CsRb2ReO4 (space group I-4, #82)
functional: r2SCAN meta-GGA
cell volume per atom: 22 A^3/atom

LiCo2GaO4 (space group I-42m, #121)
functional: HSE06 hybrid DFT
cell volume per atom: 11 A^3/atom